Simulation summary

Crystal & Symmetry & System & Functional & Remark & Result \\
\hline
phosphorus-doped oxide (PSG) with 1 P per 8 Si (Si₃₂P₄O₇₄ cell) & - & one CH4 molecule, at rest in the deepest energy well of a single cell, centered 2.77 Å from the closest atom of the undisturbed matrix, with a closest contact of 2.48 Å between H and O & r2SCAN+rVV10 & the glass is a bond-switching model & 13th highest harmonic normal-mode frequency of the gas species with the glass network fixed 180 1/cm; 14th highest harmonic normal-mode frequency of the gas species with the glass network fixed 140 1/cm; 15th highest harmonic normal-mode frequency of the gas species with the glass network fixed 100 1/cm \\
La in place of Hf paired with a vacancy of O at the 180° domain wall on (100) in polar orthorhombic (Pca21) HfO2 & - & with the tetragonal pattern reversed and the polar layers in register, charge +1, defect at (0, 0, 0) and (0.25, -0.25, -0.25) of the non-polar parent's cell, 3-fold O site, one defect per 51 Å² of wall, wall moving with oxygen crossing the cation plane & r2SCAN on r2SCAN+rVV10 geometries & not checked against measurements & domain-wall propagation barrier in the absence of the defect, at equal wall area 0.090 eV \\
non-polar Pbcn phase of HfO₂ with 6.25% of the cations replaced by Ce & - & coherent with the (111) plane of the polar phase at +2% biaxial strain, in its own most stable orientation, one SQS supercell (Hf₃₀Ce₂O₆₄) & r2SCAN+rVV10 & - & mean q_B(Ce) 2.43 e; mean q_B(Hf) 2.74 e; mean q_B(O) -1.36 e \\
an O dangling bond (backed by one Si) near the interface of SiO2 on Si(111) & - & 4.2 Å into the amorphous SiO2 from interface 1, Fermi level at the VBM of Si, against H2 molecules & DFT-r2SCAN & one site in one model; not checked against measurements & formation energy in charge state -1, referenced to the H-passivated site 2.38 eV \\
the reaction CHCHCH(O)CHCCC* → CCHCH(O)CHCCC* + H* on Ru(10-11) & - & - & optB88-vdW//rev-vdW-DF2 & not checked against measurements & Δ_rE for separately adsorbed species -0.66 eV \\
substitutional C at the Si site 1.6 Å below the Ni/Si-terminated NiSi(010) surface & - & lattice constants ordered b < a < c & BEEF-vdW on rescaled rev-vdW-DF2 geometries & the same calculation in rev-vdW-DF2 missed its lab check on pure metals; metastable, as a structure with a displaced host atom lies lower & formation energy of substitutional C at the Si site with respect to CH₄(g) − 2 H₂(g) and Si(s) 3.89 eV; energy change on moving the impurity to this site from an equivalent site 5.0 Å below the surface -0.37 eV \\
amorphous SiO2 with 4.1 OH per nm² & - & C atom (in C3H7ClSi; bonded to 3 H and C) of the adsorbed product of the step O-H* + O-Si(nPr)Cl2* → (O)2Si(nPr)Cl* + HCl (earlier: Si(nPr)Cl3 binds at O-H and loses Cl as HCl), coverage 0.69 per nm² & PBEsol ΔSCF on r2SCAN+rVV10 geometries & its lab check passed, but had no case like this; one small patch, and a learned potential made the glass; the surface is metastable, as it has a lower form; the product may have lower forms & C 1s core ionization energy (relative to the vacuum level of the surface with no adsorbate, calibrated using one experimental peak) 290.34 eV \\
tungsten trioxide & P2₁/c & B_O, occupying 4e with 2 W neighbours at an average 1.91 Å & DFT-HSE06 & this charge state isn't settled & nearest-neighbour B–O distance, charge state +5 1.34 Å; displacement of B from the lattice site in charge state +5 1.64 Å; nearest-neighbour B–O distance, charge state +4 1.36 Å; displacement of B from the lattice site in charge state +4 1.80 Å \\
Mo at the Σ11 STGB (boundary plane (113), tilt axis [11̄0]) in fcc Ir & - & areal solute density 1.17 atoms/nm² & RPBE & the same calculation in r2SCAN missed its lab check; the solute's site lies off the boundary plane & most negative segregation energy among the sites, from the most stable site in bulk Ir (negative = attractive) -0.04 eV \\
HfSb & P213 & r2SCAN structure & DFT-r2SCAN & - & ρ₀λ product (constant mean free path approximation) 18.1 ×10⁻¹⁶ Ω m² \\
gaseous InCl(OH2) & - & name: aquachloroindium & binary-encounter-Bethe (BEB) theory on Hartree-Fock orbitals with an ωB97M-V threshold & not checked against measurements & total electron-impact ionization cross section at 10 eV 0.182 Å²; total electron-impact ionization cross section at 12 eV 0.745 Å²; total electron-impact ionization cross section at 15 eV 2.13 Å²; total electron-impact ionization cross section at 20 eV 4.26 Å²; total electron-impact ionization cross section at 30 eV 6.95 Å²; total electron-impact ionization cross section at 50 eV 9.25 Å² \\
amorphous HfO2 & - & one H2O molecule, at one cell's lowest site, centred 2.45 Å from the nearest atom of the undisturbed glass, closest contact H to O 1.56 Å, at rest & r2SCAN+rVV10 & a learned potential made the glass; for the intact gas, which may also react with the glass & 7th highest harmonic normal-mode frequency of the gas species with the glass network fixed 390 1/cm; 8th highest harmonic normal-mode frequency of the gas species with the glass network fixed 330 1/cm; 9th highest harmonic normal-mode frequency of the gas species with the glass network fixed 260 1/cm \\